Calculated properties

Nb<sub>4</sub>Ni<sub>6</sub>Ta<sub>3</sub> (R-3m) was studied in r2SCAN, where its worst-axis ρ<sub>0λ</sub> equals 16.1 ×10⁻¹⁶ Ω m².
Within r2SCAN, LaAu12Al6 (R-3m) is found to have a worst-axis ρ<sub>0λ</sub> of 22.8 ×10⁻¹⁶ Ω m².